Computed values

Q: What does r²SCAN ΔSCF on r²SCAN+rVV10 geometries give for an N atom (bonded to C and W) of intact adsorbed W(NtBu)2(NMe2)2 on clean β-Si3N4(0001) surface (coverage 0.67 per nm²) (remark: not checked against measurements; the surface is metastable, as it has a lower form; partly dissociated, with a bond stretched by over 18%; less sure, as electrons probably drifted into a level that the hole pulls down)?
A: The core-level N 1s binding-energy shift (relative to N bonded to C and W in gaseous W(NtBu)2(NMe2)2) is 1.22 eV and the final-state (screening) part of the N 1s shift (relative to N bonded to C and W in gaseous W(NtBu)2(NMe2)2) is -1.40 eV.

Q: What does PBEsol ΔSCF on r²SCAN+rVV10 geometries give for an N atom (in C10H31N5Ta; bonded to 2 C and Ta; one of 4 alike) of reacted Ta(NMe2)5 (turned into C10H31N5Ta (with H from the slab, on O)) on OH-terminated amorphous Al2O3 (7.2 OH nm⁻²) (coverage 0.45 per nm²) (remark: not checked against measurements; one small patch, and a learned potential made the glass; the surface is metastable, as it has a lower form; other products may be lower)?
A: The ΔBE(N 1s) referenced to N with 2 C neighbors and one Ta neighbor in gaseous Ta(NMe2)5, 5-atom average is -0.04 eV.

Task: estimate the r²SCAN ΔSCF result for a Zr dopant on a Hf site complexed with a N interstitial in monoclinic hafnium dioxide (P21/c, #14) (charge -1, on the O site with 3 Hf at 2.04 to 2.14 Å, atom: N with 1 O at 1.51 Å, 2 Hf at 2.11 to 2.20 Å and 1 Zr at 2.22 Å, part of the defect) (remark: such values missed their lab check).
Answer: N 1s binding energy minus that of nitrogen substituting for oxygen in charge state -1 2.11 eV, initial-state N 1s binding-energy shift with respect to the N_O defect with charge -1 1.89 eV and final-state contribution to the N 1s core-level shift relative to N on the O site in charge state -1 0.22 eV

Task: estimate the r²SCAN ΔSCF on r²SCAN+rVV10 geometries result for an N atom (bonded to N) of intact adsorbed N2O on hydroxylated monoclinic ZrO2(-111), with 4.5 bridging OH per nm² (coverage 0.75 per nm²) (remark: not checked against measurements; less sure, as electrons probably drifted into a level that the hole pulls down).
Answer: BE(N 1s) − BE(N 1s, N bonded to N in N2O gas) -1.67 eV and N 1s binding-energy shift due to final-state effects (relative to N bonded to N in N2O gas) -2.16 eV

Q: What does r²SCAN ΔSCF give for an Al dopant on a Ga site complexed with a Be interstitial in hexagonal gallium(III) nitride (charge +2, atom: N with 1 Be at 1.67 Å, 1 Al at 1.95 Å and 3 Ga at 2.05 to 2.12 Å, 1.7 Å from the defect) (remark: such values missed their lab check)?
A: The E_B(N 1s) − E_B(N 1s, perfect crystal) is 1.36 eV, the initial-state contribution to the N 1s core-level shift relative to the perfect crystal is 1.30 eV and the ΔE_B(N 1s) due to final-state effects (vs. the pristine host) is 0.06 eV.

Task: estimate the PBEsol ΔSCF on HSE06 geometries result for an N atom (bonded to 1 H at 1.02 Å and 3 Ga at 1.93 to 1.95 Å; bonded to the added H; 0.9 Å into the GaN from the interface at the N face (000-1) of GaN) at interstitial H (charge +1; 0.2 Å into the amorphous Si3N4 from the interface at the N face (000-1) of GaN) in a stack of Si3N4/GaN structure with polar interfaces (remark: atoms' shifts narrowly missed their lab check; one small model of the interface).
Answer: N 1s core-level shift (CLS) referenced to the same atom in the defect-free cell 2.41 eV, initial-state contribution to the N 1s core-level shift relative to the same atom without the defect 1.95 eV and contribution of final-state screening to the nitrogen 1s XPS shift compared with the same atom without the defect 0.46 eV

Task: estimate the HSE06 ΔSCF on r²SCAN+rVV10 geometries result for an N atom (in a molecule with no bond to the surface; bonded to H, C and N; donating an H bond to O) of intact adsorbed 1,2,4-triazole on (101) surface of α-cristobalite SiO2 bearing 2.4 trimethylsiloxy and 2.4 OH groups per square nanometer (coverage 0.61 per nm²) (remark: not checked against measurements; one of several forms of this termination).
Answer: core-level N 1s binding-energy shift (relative to N bonded to H, C and N in gaseous triazole) -1.40 eV

Task: estimate the HSE06 ΔSCF on r²SCAN geometries result for Li on Al's site next to Sc on Al's site in wurtzite AlN (P63mc) (charge -2, atom: N with 2 Al at 1.80 Å, 1 Sc at 1.96 Å and 1 Li at 2.05 Å, 2.0 Å from the defect) (remark: such values missed their lab check).
Answer: E_B(N 1s) − E_B(N 1s, perfect crystal) -2.37 eV

Task: estimate the PBEsol ΔSCF on r²SCAN+rVV10 geometries result for an N atom (in C6H18N3Sn; bonded to 2 C and Sn; one of 2 alike) of reacted Sn(NMe2)4 (split into C6H18N3Sn (on Ge and Si) and C2H6N (on Si)) on p(2×2) asymmetric-dimer phase of clean Si0.5Ge0.5(100) (coverage 0.82 per nm²) (remark: not checked against measurements; one random arrangement of the alloy; other products may be lower).
Answer: N 1s core-level shift (CLS) referenced to N with 2 C and one Sn as bonded neighbors in the isolated Sn(NMe2)4 molecule -0.35 eV

Q: What does HSE06 ΔSCF give for an N atom (bonded to 3 Si at 1.72 to 1.78 Å; 4.2 Å from the defect's centre; 0.3 Å into the amorphous Si3N4 from the interface) at a Si vacancy (charge -1; spin moment 1 μB; 3.8 Å into the Si from the interface) in a stack of Si3N4/Si(001) interface (remark: atoms' shifts narrowly missed their lab check; one small model of the interface; the mean of any spin-split line; atoms move off their sites)?
A: The N 1s core-level shift (CLS) referenced to the same atom in the defect-free cell is -0.44 eV.

Task: estimate the r²SCAN ΔSCF result for a Mg dopant on a B site complexed with a N vacancy defect in h-boron nitride (at the measured lattice, charge -2, atom: N with 2 B at 1.38 Å and 1 Mg at 1.92 Å, 1.9 Å from the defect) (remark: such values missed their lab check).
Answer: E_B(N 1s) − E_B(N 1s, perfect crystal) -4.03 eV, initial-state contribution to the N 1s core-level shift relative to the perfect crystal -3.91 eV and ΔE_B(N 1s) due to final-state effects (vs. the pristine host) -0.12 eV

Task: estimate the PBEsol ΔSCF on r²SCAN+rVV10 geometries result for an N atom (in C10H28N5Ta; bonded to 2 C and Ta; N-C 1.45 to 1.46 Å, N-Ta 2.01 Å; one of 3 alike) of reacted Ta(NMe2)5 (split into C10H28N5Ta (on Ir and O) and 2 × H (on Ir)) on Ir(111), with a quarter layer of O in fcc hollows (2×2) (coverage 0.98 per nm²) (remark: not checked against measurements; other products may be lower).
Answer: core-level N 1s binding-energy shift (relative to N bonded to 2 C and Ta in gaseous Ta(NMe2)5, a mean over 5 such atoms, after adding the adsorbate-free surface's work function) 0.63 eV